DFT results

native tungsten oxide, modeled as amorphous WO3 with 4.1 OH groups per nm², relative to amorphous SiO2 with 4.1 OH groups per nm², initial uptake of dicarbonyl(cyclopentadienyl)(ethyl)ruthenium with no inhibitor, at 10 Pa precursor
functional: transition-state theory on r2SCAN+rVV10 (no better than guessing on published processes)
remark: this method missed its lab check on sticking probabilities; first steps on ideal surfaces, not a film's selectivity; one patch of a glass that a learned potential made; the slab has a lower form; this approach missed its lab check on selectivity; uptake on SiO2 is rough; uptake on oxidised W may be too low
lg of the uptake rate on surface-oxidised W relative to that on SiO2, at 150 °C: 2.1
lg of the uptake rate on surface-oxidised W relative to that on SiO2, at 250 °C: 1.7
lg of the uptake rate on surface-oxidised W relative to that on SiO2, at 350 °C: 1.5

bare Cu(111), reaction HfCp(NMe2)3 → Hf(C5H5)(NMe2)2* + NMe2* (HfCp(NMe2)3 = (cyclopentadienyl)tris(dimethylamido)hafnium), 0.88 nm² cell
functional: RPBE//r2SCAN+rVV10
remark: not checked against measurements
ΔE_rxn (separated reactants → adsorbed products): 1.97 eV

HfO2 (polar orthorhombic, No. 29) doped with La and Nb on 6.25% and 6.25% of the cation sites respectively, ε_biax = 0%, (001) film, one Hf28La2Nb2O64 SQS, monodomain, axes: 1 long, 3 along P (P = 0 in fluorite)
functional: PBEsol
remark: not checked against measurements
piezoelectric tensor component e33: -1.51 C/m2
piezoelectric tensor component e31: -1.85 C/m2
piezoelectric tensor component e32: -1.44 C/m2
piezoelectric tensor component e15: -0.26 C/m2
piezoelectric tensor component e24: 0.74 C/m2

clean W(110), MoCl5 adsorbed on a full inhibitor layer of 1,2,4-triazole (bound by triazole → C2H3N3*; 2.7 per nm²), less one molecule per cell,, cell footprint 1.48 nm²
functional: transition-state theory on r2SCAN+rVV10
remark: not checked against measurements; with estimated vibrations
molecular desorption activation energy from the local Arrhenius slope at 400 °C: 6.70 eV
log10 of the prefactor of molecular desorption in s⁻¹ at 400 °C: 18.7
decadic logarithm of the molecular desorption rate constant in s⁻¹ at 250 °C: -45.9
decadic logarithm of the molecular desorption rate constant in s⁻¹ at 400 °C: -31.5
decadic logarithm of the molecular desorption rate constant in s⁻¹ at 550 °C: -22.4

amorphous oxide with a metal composition of In:Ga:Zn = 1:3:6, 10 non-hydroxyl O atoms (those within 4 Å of the defect) at interstitial H (charge +1; as a hydroxyl; nearest metals Zn at 2.5 Å, Zn at 2.7 Å, In at 2.7 Å, Zn at 2.7 Å and Ga at 2.8 Å)
functional: r²SCAN
remark: not checked against measurements; a learned potential made the glass; includes a lasting rearrangement of the glass; without the cell's charged background, about 0.2 eV higher per unit of positive charge
average initial-state O 1s core-level binding energy shift relative to the same atoms in the defect-free structure: 0.09 eV

polar orthorhombic (space group No. 29) HfO2 co-substituted with Gd (6.25% of cation sites) and Sc (6.25% of cation sites) plus compensating O-site vacancies (3.12% of O sites), stress-free, single Hf28Gd2Sc2O62 special quasirandom structure, collective polarization reversal through the nonpolar tetragonal intermediate
functional: r²SCAN
remark: not checked against measurements
transition-state energy for polarization switching, relative to the initial polar state: 50.8 meV per formula unit
energy offset of the reversed-polarization state from the starting state, without dopant migration: 21.5 meV per formula unit
switched charge density along c divided by two (Ps): 43.6 μC/cm2

monoclinic ZrHfO4 (Pc, no. 7), N–vacancy defect pair (N_O–V_O), polar orthorhombic phase, Hf and Zr in alternate (001) planes, charge 0, spin 1/2, on the O site with 1 Hf and 2 Zr at a mean 2.11 Å and the O site with 2 Hf and 2 Zr at a mean 2.19 Å, about C1 symmetry, nucleus: Zr with 6 O at 2.10 to 2.22 Å, with the most spin
functional: HSE06
remark: the isotropic part is numerically unsure by about 3 MHz; the isotropic part lacks core polarization
⁹¹Zr Fermi contact term A_iso: -142 MHz

gas-phase ion-pair formation e⁻ + dmamp → (CH3)2NCH2C(O)CH3⁺ + CH3⁻ + e⁻, parent molecule: 1-dimethylamino-2-methyl-2-propoxyl radical
functional: ωB97M-V//ωB97X-D3(BJ)
remark: not checked against measurements
minimum energy thermochemically required for the reaction at 0 K: 7.76 eV

CuAl2 (I4/mcm), Pt on Cu's site
functional: r²SCAN
remark: not checked against measurements
heat of solution of platinum (references: bulk Pt and bulk Cu): -1.77 eV

the transition state of the gas-phase silylation GeCl4 + SiH4 → GeCl3SiH3 + HCl, singlet path
functional: ωB97X-D3(BJ)
length of the Ge-Cl bond being cleaved: 2.55 Å
order of the breaking germanium-chlorine bond from Mayer analysis: 0.52
length of the H-Si bond being cleaved: 1.75 Å
order of the breaking hydrogen-silicon bond from Mayer analysis: 0.35
Ge-Si distance (forming bond): 2.67 Å
BO_Mayer(Ge–Si) of the forming bond: 0.48

amorphous SiO2 with 4.1 OH per nm², reaction O-H* + Hf(MeCp)2Me(OMe) → O-Hf(MeCp)2(OMe)* + CH4 (Hf(MeCp)2Me(OMe) = methoxo(methyl)bis(methylcyclopentadienyl)hafnium) at a full inhibitor layer of butylphosphonic acid (bound by BuPO3H2 + OH* → PC4H10O3* + H2O; 3.4 per nm²), less one molecule per cell,, 1.45 nm² cell, gas at 10 Pa
functional: transition-state theory on r2SCAN+rVV10
remark: not checked against measurements; a spectator ligand has slipped on or left its metal; one patch of a glass that a learned potential made; the slab has a lower form; with estimated vibrations
base-10 logarithm of the Arrhenius A factor for reaction from the adsorbed precursor state in s⁻¹ at 250 °C: 11.2
log10 of the rate constant from the adsorbed state in s⁻¹ at 250 °C: -1.4

low-density amorphous InGaZnO4 (4.75 g/cm³), In atom (bonded to 4 O; 3.90 Å from the defect) at interstitial H (charge -1; as H on metal; nearest metals Ga at 1.6 Å, Zn at 2.1 Å, Ga at 3.2 Å, Zn at 3.4 Å and In at 3.7 Å)
functional: LAK on r2SCAN geometries
remark: such values missed their lab check, which had only other elements; a learned potential made the glass; usually not the lowest form at this charge
indium-115 quadrupolar coupling C_Q: 181 MHz

hafnium-doped SnO2 (space group P42/mnm) with 6.25% of the tin substituted (1.7×10²¹ dopant atoms/cm³), periodic dopants in the neutral charge state, lattice vectors of the r2SCAN-relaxed undoped host, spin-orbit effects omitted
functional: LAK on r2SCAN geometries
remark: not checked against measurements
avg. energy of the Hf d level in the CB (vs. VBM): 5.20 eV
E_min − E_VBM for the Hf d level in the conduction band: 4.94 eV
energy above the valence band edge of the top of the Hf d level in the conduction band: 5.67 eV
Hf d-level occupancy (level in the CB): 0.0 %
percentage hafnium character of the resonant Hf d level in the conduction band: 41 %

Si(110) surface with all other sites capped by H, band of the symmetric Si-H stretch of SiH2 bonded to C and Si (one mode per cell) at the reacting site before the step SiH2CH3* → SiH* + CH4(g) (at two bonded surface atoms (Si-SiH2CH3 and Si-H)), cell covering 1.3 square nanometres
functional: r2SCAN+rVV10
harmonic frequency: 2199 cm^-1
anharmonic wavenumber estimated from a Morse potential: 2121 cm^-1
harmonic wavenumber with deuterium substituted for hydrogen: 1573 cm^-1

OSG (SiCOH) with one methyl group per Si atom (modeled as Si22C22O33H66), one H2O molecule, TS geometry at one supercell's bottleneck, centred 1.71 Å from the nearest atom of the empty host, with a closest H–O contact of 1.87 Å
functional: r2SCAN+rVV10
remark: the glass is a bond-switching model; a lower path may be missing
7th highest harmonic frequency from the guest-only partial Hessian: 210 cm^-1
8th highest harmonic frequency from the guest-only partial Hessian: 170 cm^-1

Cl(ads) on HfSi(210) (Si termination, cell axes b < c < a)
functional: rev-vdW-DF2
remark: this method missed its lab check on binding energies
adsorption Gibbs free energy ΔG_ads(T, p) at T = 200 °C and p = 10 Pa, harmonic approximation: -3.07 eV
adsorption Gibbs free energy ΔG_ads(T, p) at T = 300 °C and p = 10 Pa, harmonic approximation: -2.87 eV
adsorption Gibbs free energy ΔG_ads(T, p) at T = 400 °C and p = 10 Pa, harmonic approximation: -2.67 eV